First-principles data

CaNi2Zn9 (space group P6/mmm) was studied in r2SCAN, where its resistivity times mean free path along worst axis equals 15.0 ×10⁻¹⁶ Ω m².